First-principles data

Calculations on electrons in MgBeSe2 (space group Cm) with r2SCAN+SOC yield a Seebeck coefficient (1e+18 cm⁻³ doping, 900 K) of -637 μV K⁻¹, a Seebeck coefficient (1e+19 cm⁻³ doping, 900 K) of -439 μV K⁻¹, a Seebeck coefficient (1e+20 cm⁻³ doping, 900 K) of -246 μV K⁻¹ and a Seebeck coefficient (1e+21 cm⁻³ doping, 900 K) of -88 μV K⁻¹.
Calculations on electrons in YGeF7 (space group P21) with HSE06+SOC yield a Seebeck coefficient (1e+18 cm⁻³ doping, 900 K) of -601 μV K⁻¹, a Seebeck coefficient (1e+19 cm⁻³ doping, 900 K) of -404 μV K⁻¹, a Seebeck coefficient (1e+20 cm⁻³ doping, 900 K) of -213 μV K⁻¹ and a Seebeck coefficient (1e+21 cm⁻³ doping, 900 K) of -59 μV K⁻¹.
Calculations on electrons in Cu2WSe4 (space group I-42m) with HSE06+SOC yield a Seebeck coefficient (1e+18 cm⁻³ doping, 900 K) of -810 μV K⁻¹, a Seebeck coefficient (1e+19 cm⁻³ doping, 900 K) of -612 μV K⁻¹, a Seebeck coefficient (1e+20 cm⁻³ doping, 900 K) of -414 μV K⁻¹ and a Seebeck coefficient (1e+21 cm⁻³ doping, 900 K) of -221 μV K⁻¹.
With HSE06+SOC, we obtain for holes in TlAlCl4 (space group Pnma) a Seebeck coefficient (1e+18 cm⁻³ doping, 900 K) of 751 μV K⁻¹, a Seebeck coefficient (1e+19 cm⁻³ doping, 900 K) of 552 μV K⁻¹, a Seebeck coefficient (1e+20 cm⁻³ doping, 900 K) of 354 μV K⁻¹ and a Seebeck coefficient (1e+21 cm⁻³ doping, 900 K) of 158 μV K⁻¹.
Calculations on holes in monoclinic BaTiV₂O₈ (space group C2/m) with HSE06+SOC yield a Seebeck coefficient (1e+18 cm⁻³ doping, 900 K) of 779 μV K⁻¹, a Seebeck coefficient (1e+19 cm⁻³ doping, 900 K) of 580 μV K⁻¹, a Seebeck coefficient (1e+20 cm⁻³ doping, 900 K) of 382 μV K⁻¹ and a Seebeck coefficient (1e+21 cm⁻³ doping, 900 K) of 189 μV K⁻¹.
Calculations on holes in InGeS3 (space group C2/m) with r2SCAN+SOC (remark: The undoped crystal's own electrons and holes change the coefficient by 10 μV/K or more up to 10¹⁹ per cm³ at 900 K, and the second set's often at heavier doping and lower temperature too. Those values hang on the gap, and on giving electrons and holes the same relaxation time. r2SCAN usually makes a gap too narrow. HSE06 gives these bands a gap of 1.41 eV) yield a Seebeck coefficient (1e+18 cm⁻³ doping, 900 K) of 20 μV K⁻¹, a Seebeck coefficient (1e+19 cm⁻³ doping, 900 K) of 498 μV K⁻¹, a Seebeck coefficient (1e+20 cm⁻³ doping, 900 K) of 320 μV K⁻¹ and a Seebeck coefficient (1e+21 cm⁻³ doping, 900 K) of 124 μV K⁻¹.
Calculations on holes in CrB-type TaB with HSE06+SOC yield a Seebeck coefficient (1e+18 cm⁻³ doping, 900 K) of -33 μV K⁻¹, a Seebeck coefficient (1e+19 cm⁻³ doping, 900 K) of -33 μV K⁻¹, a Seebeck coefficient (1e+20 cm⁻³ doping, 900 K) of -33 μV K⁻¹ and a Seebeck coefficient (1e+21 cm⁻³ doping, 900 K) of -32 μV K⁻¹.
With HSE06+SOC, we obtain for n-type conduction in orthorhombic CsTaB₂O₆ (space group Pmn2₁) a Seebeck coefficient (1e+18 cm⁻³ doping, 900 K) of -655 μV K⁻¹, a Seebeck coefficient (1e+19 cm⁻³ doping, 900 K) of -458 μV K⁻¹, a Seebeck coefficient (1e+20 cm⁻³ doping, 900 K) of -268 μV K⁻¹ and a Seebeck coefficient (1e+21 cm⁻³ doping, 900 K) of -104 μV K⁻¹.
With r2SCAN+SOC, we obtain for holes in cubic Sr₂NF (space group Fd3̄m) (remark: The holes are so heavy that they may hop rather than move in bands, which the calculation assumes) a Seebeck coefficient (1e+18 cm⁻³ doping, 900 K) of 954 μV K⁻¹, a Seebeck coefficient (1e+19 cm⁻³ doping, 900 K) of 764 μV K⁻¹, a Seebeck coefficient (1e+20 cm⁻³ doping, 900 K) of 566 μV K⁻¹ and a Seebeck coefficient (1e+21 cm⁻³ doping, 900 K) of 369 μV K⁻¹.
Calculations on n-type conduction in monoclinic Sr₂AgSbO₆ (space group P2₁/c) with r2SCAN+SOC (remark: The undoped crystal's own electrons and holes change the coefficient by 10 μV/K or more up to 10¹⁸ per cm³ at 900 K, and the second set's often at heavier doping and lower temperature too. Those values hang on the gap, and on giving electrons and holes the same relaxation time. r2SCAN usually makes a gap too narrow. HSE06 gives these bands a gap of 2.50 eV) yield a Seebeck coefficient (1e+18 cm⁻³ doping, 900 K) of -781 μV K⁻¹, a Seebeck coefficient (1e+19 cm⁻³ doping, 900 K) of -623 μV K⁻¹, a Seebeck coefficient (1e+20 cm⁻³ doping, 900 K) of -424 μV K⁻¹ and a Seebeck coefficient (1e+21 cm⁻³ doping, 900 K) of -224 μV K⁻¹.
With HSE06+SOC, we obtain for electrons in Ag2CuAsSe4 (space group I-4) a Seebeck coefficient (1e+18 cm⁻³ doping, 900 K) of -175 μV K⁻¹, a Seebeck coefficient (1e+19 cm⁻³ doping, 900 K) of -254 μV K⁻¹, a Seebeck coefficient (1e+20 cm⁻³ doping, 900 K) of -170 μV K⁻¹ and a Seebeck coefficient (1e+21 cm⁻³ doping, 900 K) of -83 μV K⁻¹.
With HSE06+SOC, we obtain for n-type conduction in orthorhombic ScGaS₃ (space group Pnma) a Seebeck coefficient (1e+18 cm⁻³ doping, 900 K) of -760 μV K⁻¹, a Seebeck coefficient (1e+19 cm⁻³ doping, 900 K) of -562 μV K⁻¹, a Seebeck coefficient (1e+20 cm⁻³ doping, 900 K) of -364 μV K⁻¹ and a Seebeck coefficient (1e+21 cm⁻³ doping, 900 K) of -168 μV K⁻¹.
Calculations on electrons in Sr5Ge2N6 (space group C2/c) with r2SCAN+SOC yield a Seebeck coefficient (1e+18 cm⁻³ doping, 900 K) of -485 μV K⁻¹, a Seebeck coefficient (1e+19 cm⁻³ doping, 900 K) of -290 μV K⁻¹ and a Seebeck coefficient (1e+20 cm⁻³ doping, 900 K) of -117 μV K⁻¹.
Calculations on holes in fergusonite YNbO4 (space group C2/c) with r2SCAN+SOC yield a Seebeck coefficient (1e+18 cm⁻³ doping, 900 K) of 807 μV K⁻¹, a Seebeck coefficient (1e+19 cm⁻³ doping, 900 K) of 608 μV K⁻¹, a Seebeck coefficient (1e+20 cm⁻³ doping, 900 K) of 411 μV K⁻¹ and a Seebeck coefficient (1e+21 cm⁻³ doping, 900 K) of 224 μV K⁻¹.
Calculations on holes in tetragonal GaTaO₄ (space group I4₁md) with HSE06+SOC yield a Seebeck coefficient (1e+18 cm⁻³ doping, 900 K) of 714 μV K⁻¹, a Seebeck coefficient (1e+19 cm⁻³ doping, 900 K) of 516 μV K⁻¹, a Seebeck coefficient (1e+20 cm⁻³ doping, 900 K) of 320 μV K⁻¹ and a Seebeck coefficient (1e+21 cm⁻³ doping, 900 K) of 142 μV K⁻¹.
Calculations on holes in hexagonal Ge2Sb2Te5 (space group P-3m1) with HSE06+SOC yield a Seebeck coefficient (1e+18 cm⁻³ doping, 900 K) of -2 μV K⁻¹, a Seebeck coefficient (1e+19 cm⁻³ doping, 900 K) of 6 μV K⁻¹, a Seebeck coefficient (1e+20 cm⁻³ doping, 900 K) of 62 μV K⁻¹ and a Seebeck coefficient (1e+21 cm⁻³ doping, 900 K) of 33 μV K⁻¹.
Calculations on holes in Ca4Bi6O13 (space group Amm2) with r2SCAN+SOC yield a Seebeck coefficient (1e+18 cm⁻³ doping, 900 K) of 763 μV K⁻¹, a Seebeck coefficient (1e+19 cm⁻³ doping, 900 K) of 565 μV K⁻¹, a Seebeck coefficient (1e+20 cm⁻³ doping, 900 K) of 368 μV K⁻¹ and a Seebeck coefficient (1e+21 cm⁻³ doping, 900 K) of 181 μV K⁻¹.
Calculations on n-type conduction in monoclinic Na₂CS₃ (space group C2/c) with r2SCAN+SOC yield a Seebeck coefficient (1e+18 cm⁻³ doping, 900 K) of -689 μV K⁻¹, a Seebeck coefficient (1e+19 cm⁻³ doping, 900 K) of -494 μV K⁻¹, a Seebeck coefficient (1e+20 cm⁻³ doping, 900 K) of -297 μV K⁻¹ and a Seebeck coefficient (1e+21 cm⁻³ doping, 900 K) of -117 μV K⁻¹.
With HSE06+SOC, we obtain for n-type conduction in rhombohedral Ba₃W₂O₉ (space group R3̄m) a Seebeck coefficient (1e+18 cm⁻³ doping, 900 K) of -684 μV K⁻¹, a Seebeck coefficient (1e+19 cm⁻³ doping, 900 K) of -487 μV K⁻¹, a Seebeck coefficient (1e+20 cm⁻³ doping, 900 K) of -294 μV K⁻¹ and a Seebeck coefficient (1e+21 cm⁻³ doping, 900 K) of -138 μV K⁻¹.
Calculations on n-type conduction in monoclinic Bi₂ZnTiO₆ (space group Cm) with r2SCAN+SOC yield a Seebeck coefficient (1e+18 cm⁻³ doping, 900 K) of -561 μV K⁻¹, a Seebeck coefficient (1e+19 cm⁻³ doping, 900 K) of -364 μV K⁻¹, a Seebeck coefficient (1e+20 cm⁻³ doping, 900 K) of -186 μV K⁻¹ and a Seebeck coefficient (1e+21 cm⁻³ doping, 900 K) of -109 μV K⁻¹.
With r2SCAN+SOC, we obtain for electrons in Bi6HfO8(PO4)2 (space group C2) a Seebeck coefficient (1e+18 cm⁻³ doping, 900 K) of -636 μV K⁻¹, a Seebeck coefficient (1e+19 cm⁻³ doping, 900 K) of -438 μV K⁻¹, a Seebeck coefficient (1e+20 cm⁻³ doping, 900 K) of -241 μV K⁻¹ and a Seebeck coefficient (1e+21 cm⁻³ doping, 900 K) of -63 μV K⁻¹.
With r2SCAN+SOC, we obtain for electrons in ZnIn2Se2S2 (space group P1) a Seebeck coefficient (1e+18 cm⁻³ doping, 900 K) of -427 μV K⁻¹, a Seebeck coefficient (1e+19 cm⁻³ doping, 900 K) of -236 μV K⁻¹ and a Seebeck coefficient (1e+20 cm⁻³ doping, 900 K) of -89 μV K⁻¹.
Calculations on n-type conduction in orthorhombic In₄S₃ (space group Pnnm) with HSE06+SOC yield a Seebeck coefficient (1e+18 cm⁻³ doping, 900 K) of -498 μV K⁻¹, a Seebeck coefficient (1e+19 cm⁻³ doping, 900 K) of -309 μV K⁻¹ and a Seebeck coefficient (1e+20 cm⁻³ doping, 900 K) of -162 μV K⁻¹.
With r2SCAN+SOC, we obtain for holes in rock-salt ErSb (space group Fm-3m) (remark: The undoped crystal's own electrons and holes change the coefficient by 10 μV/K or more up to 10²¹ per cm³ at 300 K, up to 10²¹ at 600 K and up to 10²¹ at 900 K, and the second set's often at heavier doping and lower temperature too. Those values, of which some even have their sign reversed, hang on the overlap, and on giving electrons and holes the same relaxation time. r2SCAN can close a real gap. In the DFT code and without spin-orbit coupling, HSE06 gives these bands no gap) a Seebeck coefficient (1e+18 cm⁻³ doping, 900 K) of -18 μV K⁻¹, a Seebeck coefficient (1e+19 cm⁻³ doping, 900 K) of -18 μV K⁻¹, a Seebeck coefficient (1e+20 cm⁻³ doping, 900 K) of -16 μV K⁻¹ and a Seebeck coefficient (1e+21 cm⁻³ doping, 900 K) of 8 μV K⁻¹.
Calculations on n-type conduction in monoclinic PtP₂O₇ (space group P2₁/c) with HSE06+SOC yield a Seebeck coefficient (1e+18 cm⁻³ doping, 900 K) of -710 μV K⁻¹, a Seebeck coefficient (1e+19 cm⁻³ doping, 900 K) of -512 μV K⁻¹, a Seebeck coefficient (1e+20 cm⁻³ doping, 900 K) of -318 μV K⁻¹ and a Seebeck coefficient (1e+21 cm⁻³ doping, 900 K) of -148 μV K⁻¹.
Calculations on n-type conduction in orthorhombic LiSrTa₂O₆(OH) (space group Ama2) with r2SCAN+SOC yield a Seebeck coefficient (1e+18 cm⁻³ doping, 900 K) of -584 μV K⁻¹, a Seebeck coefficient (1e+19 cm⁻³ doping, 900 K) of -386 μV K⁻¹, a Seebeck coefficient (1e+20 cm⁻³ doping, 900 K) of -192 μV K⁻¹ and a Seebeck coefficient (1e+21 cm⁻³ doping, 900 K) of -60 μV K⁻¹.
Calculations on holes in orthorhombic Ag₂GeTe₂S (space group Cmc2₁) with HSE06+SOC yield a Seebeck coefficient (1e+18 cm⁻³ doping, 900 K) of -43 μV K⁻¹, a Seebeck coefficient (1e+19 cm⁻³ doping, 900 K) of 430 μV K⁻¹, a Seebeck coefficient (1e+20 cm⁻³ doping, 900 K) of 295 μV K⁻¹ and a Seebeck coefficient (1e+21 cm⁻³ doping, 900 K) of 119 μV K⁻¹.
With HSE06+SOC, we obtain for holes in monoclinic Na₂Ca(SO₄)₂ (space group C2/c) (remark: The holes are so heavy that they may hop rather than move in bands, which the calculation assumes) a Seebeck coefficient (1e+18 cm⁻³ doping, 900 K) of 848 μV K⁻¹, a Seebeck coefficient (1e+19 cm⁻³ doping, 900 K) of 649 μV K⁻¹, a Seebeck coefficient (1e+20 cm⁻³ doping, 900 K) of 451 μV K⁻¹ and a Seebeck coefficient (1e+21 cm⁻³ doping, 900 K) of 252 μV K⁻¹.
With HSE06+SOC, we obtain for n-type conduction in zircon-type ScPO₄ a Seebeck coefficient (1e+18 cm⁻³ doping, 900 K) of -873 μV K⁻¹, a Seebeck coefficient (1e+19 cm⁻³ doping, 900 K) of -675 μV K⁻¹, a Seebeck coefficient (1e+20 cm⁻³ doping, 900 K) of -476 μV K⁻¹ and a Seebeck coefficient (1e+21 cm⁻³ doping, 900 K) of -276 μV K⁻¹.
With HSE06+SOC, we obtain for holes in ZrSe3 (space group P21/m) a Seebeck coefficient (1e+18 cm⁻³ doping, 900 K) of 279 μV K⁻¹, a Seebeck coefficient (1e+19 cm⁻³ doping, 900 K) of 444 μV K⁻¹, a Seebeck coefficient (1e+20 cm⁻³ doping, 900 K) of 257 μV K⁻¹ and a Seebeck coefficient (1e+21 cm⁻³ doping, 900 K) of 100 μV K⁻¹.
With r2SCAN+SOC, we obtain for holes in orthorhombic CuScHfS₄ (space group Imma) (remark: The undoped crystal's own electrons and holes change the coefficient by 10 μV/K or more up to 10¹⁸ per cm³ at 300 K, up to 10¹⁹ at 600 K and up to 10²⁰ at 900 K, and the second set's often at heavier doping and lower temperature too. Those values, of which some even have their sign reversed, hang on the gap, and on giving electrons and holes the same relaxation time. r2SCAN usually makes a gap too narrow. HSE06 gives these bands a gap of 0.89 eV) a Seebeck coefficient (1e+18 cm⁻³ doping, 900 K) of -24 μV K⁻¹, a Seebeck coefficient (1e+19 cm⁻³ doping, 900 K) of 35 μV K⁻¹, a Seebeck coefficient (1e+20 cm⁻³ doping, 900 K) of 253 μV K⁻¹ and a Seebeck coefficient (1e+21 cm⁻³ doping, 900 K) of 128 μV K⁻¹.
With r2SCAN+SOC, we obtain for n-type conduction in hexagonal CaAs (space group P6̄2m) (remark: The undoped crystal's own electrons and holes change the coefficient by 10 μV/K or more up to 10¹⁹ per cm³ at 300 K, up to 10²⁰ at 600 K and up to 10²⁰ at 900 K, and the second set's often at heavier doping and lower temperature too. Those values hang on the gap, and on giving electrons and holes the same relaxation time. r2SCAN can close a real gap. HSE06 gives these bands a gap of 0.27 eV) a Seebeck coefficient (1e+18 cm⁻³ doping, 900 K) of -143 μV K⁻¹, a Seebeck coefficient (1e+19 cm⁻³ doping, 900 K) of -151 μV K⁻¹, a Seebeck coefficient (1e+20 cm⁻³ doping, 900 K) of -186 μV K⁻¹ and a Seebeck coefficient (1e+21 cm⁻³ doping, 900 K) of -101 μV K⁻¹.